[r2SCAN meta-GGA] Heusler Co2ZrAl, neutral zirconium vacancy, μ_Zr at the Zr-rich limit: formation energy before geometry optimization = 4.85 eV, change in total magnetization = 0.0 μB
[r2SCAN meta-GGA] BiCuOTe (bismuth copper oxytelluride) (P4/nmm), neutral oxygen vacancy, μ_O at the O-rich limit: formation energy before geometry optimization = 3.42 eV, change in total magnetization = 0.0 μB
[r2SCAN meta-GGA] orthorhombic SrCuO2, neutral copper vacancy, μ_Cu at the Cu-rich limit: formation energy before geometry optimization = 3.25 eV, change in total magnetization = 1 μB
[r2SCAN meta-GGA] Zr4Al3C6 (P6_3/mmc), neutral carbon vacancy, under C-rich growth conditions, 2a site at x = 0, y = 0, z = 0: formation energy before geometry optimization = 2.31 eV, change in total magnetization = 0.0 μB
[r2SCAN meta-GGA] LaCoGe3 (I4mm), neutral lanthanum vacancy, μ_La at the La-rich limit: formation energy before geometry optimization = 4.58 eV, change in total magnetization = 0.0 μB
[r2SCAN meta-GGA] Y6Zn23P (Fm-3m), neutral zinc vacancy, Wyckoff site 32f, x = 0.13, y = 0.13, z = 0.13, Zn-rich chemical potential: formation energy before geometry optimization = 0.88 eV
[r²SCAN+U] purpurite (manganese(III) phosphate), neutral phosphorus vacancy, μ_P at the P-rich limit: formation energy before geometry optimization = 15.33 eV, change in total magnetization = 1 μB
[r²SCAN+rVV10] Ag2BeSnSe4 (I-4), neutral Ag vacancy, site 2a at 0 0 0, Ag-rich: formation energy before geometry optimization = 1.04 eV
[r2SCAN meta-GGA] magnetoplumbite-type strontium hexagallate, neutral oxygen vacancy, O-rich environment, lattice site 6h, frac. coords 0.82 0.64 0.25: formation energy before geometry optimization = 5.13 eV, change in total magnetization = 0.0 μB
[r2SCAN meta-GGA] η-Ti3NiAl2O, neutral aluminum vacancy, μ_Al at the Al-rich limit: formation energy before geometry optimization = 3.48 eV, change in total magnetization = 0.0 μB
[r2SCAN meta-GGA] scandium aluminate perovskite (Pnma), neutral scandium vacancy, μ_Sc at the Sc-rich limit: formation energy before geometry optimization = 14.95 eV, change in total magnetization = 3 μB
[r2SCAN meta-GGA] BaMg2Ge2 (I4/mmm), neutral barium vacancy, μ_Ba at the Ba-rich limit: formation energy before geometry optimization = 3.12 eV
[r2SCAN meta-GGA] LaAu2 (P6/mmm), neutral gold vacancy, μ_Au at the Au-rich limit: formation energy before geometry optimization = 1.55 eV
[r2SCAN meta-GGA] MgCN2 (magnesium cyanamide) (R-3m), neutral carbon vacancy, μ_C at the C-rich limit: formation energy before geometry optimization = 8.97 eV, change in total magnetization = 2 μB
[r2SCAN meta-GGA] Ti4Ge3Si (P2_1/m), neutral germanium vacancy, 2e site (0.84, 0.25, 0.03), under Ge-rich conditions: formation energy before geometry optimization = 2.51 eV
[r2SCAN meta-GGA] Tm2O2S (thulium oxysulfide) (P-3m1), neutral thulium vacancy, μ_Tm at the Tm-rich limit: formation energy before geometry optimization = 14.04 eV, net magnetic moment change without the 4f contribution = 1 μB
[r2SCAN meta-GGA] Sr2CaZn (P4/mmm), neutral Zn vacancy, Zn-rich: formation energy before geometry optimization = 0.74 eV
[r2SCAN meta-GGA] G-phase MnAl12, neutral aluminum vacancy, μ_Al at the Al-rich limit: formation energy before geometry optimization = 1.43 eV, change in total magnetization = 0.1 μB
[r2SCAN meta-GGA] Ti4Mn2N (Fd-3m), neutral manganese vacancy, μ_Mn at the Mn-rich limit: formation energy before geometry optimization = 1.96 eV, change in total magnetization = -0.7 μB
[r2SCAN meta-GGA] W3Mo (P4/mmm), neutral tungsten vacancy, 2e site (0, 0.5, 0.5), under W-rich conditions: formation energy before geometry optimization = 3.57 eV, change in total magnetization = 0.0 μB
[r2SCAN meta-GGA] ZnPt3O6 (Cmmm), neutral oxygen vacancy, Wyckoff 8p, x = 0.21, y = 0.37, z = 0, O-rich growth: formation energy before geometry optimization = 3.35 eV, change in total magnetization = 0.0 μB
[r2SCAN meta-GGA] Ga2S3 (Imm2), neutral S vacancy, site 2a at 0 0 0.24, S-rich: formation energy before geometry optimization = 2.69 eV, change in total magnetization = 0.0 μB
[r²SCAN+rVV10] Ag2BeSiTe4 (I-4), neutral tellurium vacancy, μ_Te at the Te-rich limit: formation energy before geometry optimization = 3.36 eV, change in total magnetization = 0.0 μB
[r2SCAN meta-GGA] Er2RhSi3 (P6_3/mmc), neutral rhodium vacancy, μ_Rh at the Rh-rich limit: formation energy before geometry optimization = 2.92 eV, net magnetic moment change without the 4f contribution = 0.0 μB
[r2SCAN meta-GGA] CaGa (Cmcm), neutral calcium vacancy, μ_Ca at the Ca-rich limit: formation energy before geometry optimization = 2.50 eV
[r2SCAN meta-GGA] La2RhIn8 (P4/mmm), neutral indium vacancy, 2e site (0, 0.5, 0.5), under In-rich conditions: formation energy before geometry optimization = 1.13 eV, change in total magnetization = 0.0 μB
[r2SCAN meta-GGA] Sr2SnO4 (strontium orthostannate) (Cmce), neutral tin vacancy, μ_Sn at the Sn-rich limit: formation energy before geometry optimization = 12.09 eV, change in total magnetization = 2 μB
[r2SCAN meta-GGA] Sc2W3O12 (scandium tungstate) (Pbcn), neutral tungsten vacancy, Wyckoff position 4c at (0, 0.98, 0.25), W-rich limit: formation energy before geometry optimization = 19.17 eV, change in total magnetization = 2 μB
[r2SCAN meta-GGA] L12 TiIr3, neutral titanium vacancy, μ_Ti at the Ti-rich limit: formation energy before geometry optimization = 5.93 eV, change in total magnetization = 0.0 μB
[r²SCAN+rVV10] BaPtAs (P213), neutral Pt vacancy, Pt-rich: formation energy before geometry optimization = 1.51 eV, change in total magnetization = 0.0 μB
[r2SCAN meta-GGA] NbPd9Cu2 (P4/mmm), neutral Nb vacancy, Nb-rich: formation energy before geometry optimization = 2.85 eV, change in total magnetization = 0.0 μB
[r2SCAN meta-GGA] K2Ga3 (I4/mmm), neutral gallium vacancy, 4e site (0, 0, 0.14), under Ga-rich conditions: formation energy before geometry optimization = 1.68 eV